DFT results

When cubic potassium hexafluoroantimonate is calculated with r²SCAN, the E_form is -2.77 eV/atom.